Formula & Symmetry & System & Method & Remark & Result \\
\hline
monoclinic Hf3Ti5In2 & No. 5 & - & DFT-LDA & - & N(E) within ~0.4 eV of E_F 1.267 states/eV per atom \\
tetragonal Mg4La5Y3 & No. 139 & - & DFT (r2SCAN) & - & N(E) within ~0.4 eV of E_F 1.158 states/eV per atom; ω_max(Γ) of the simulation cell 212.9 cm⁻¹; mixing energy relative to MgLa2 and MgY2 in the P4/mmm structure -2.503 meV/atom \\
Sr2Pt3Zn & R-3m & - & DFT (r2SCAN) & - & N(E) within ~0.4 eV of E_F 0.329 states/eV per atom; ω_max(Γ) of the simulation cell 194.8 cm⁻¹ \\
tetragonal BaCaSb & No. 129 & - & vdW-DF3-opt1 & doubtful: the average over energy may be far from the value at the Fermi level itself, and can even change the other way & N(E) within ~0.4 eV of E_F 1.158 states/eV per atom \\
orthorhombic W2InGaO8 & No. 44 & external pressure of 3 GPa & DFT (PBEsol) & - & N(E) within ~0.4 eV of E_F 0.440 states/eV per atom \\
rhombohedral AuNiO2 & No. 166 & - & GAM & - & N(E) within ~0.4 eV of E_F 0.530 states/eV per atom; degree of spin polarisation around E_F 59.59 %; largest on-site spin moment 0.820 μ_B \\
rock-salt mercury(II) selenide & No. 225 & - & MS2 & - & N(E) within ~0.4 eV of E_F 0.483 states/eV per atom \\
tetragonal Ca3W2N6 & No. 139 & biaxially strained by -2.4% in the (001) plane & hybrid DFT (HSE06) & - & N(E) within ~0.4 eV of E_F 0.057 states/eV per atom; strain energy E_s 18.23 meV/atom; average in-plane normal stress (+ tensile, − compressive) -9.162 GPa \\
trigonal In7Pb2 & No. 162 & - & PBEsol+SOC & - & N(E) within ~0.4 eV of E_F 0.472 states/eV per atom \\
trigonal MnCdZnO3 & No. 164 & fixed MgCdZnO3 cell & DFT (r2SCAN) & - & N(E) within ~0.4 eV of E_F 0.223 states/eV per atom; degree of spin polarisation around E_F 97.96 %; largest on-site spin moment 4.360 μ_B \\
Sc6Sb2PS3 & C2/m & on the lattice of Sc6As2PS3 & r²SCAN+SOC & - & N(E) within ~0.4 eV of E_F 0.380 states/eV per atom \\
monoclinic Ca3In6BiSb2 & No. 12 & - & hybrid DFT (HSE06) & - & N(E) within ~0.4 eV of E_F 0.343 states/eV per atom \\